DFT results

Crystal  Space group  Theory  Volume per atom [A^3/atom]
Ru2Ir  P-6m2  HISS  13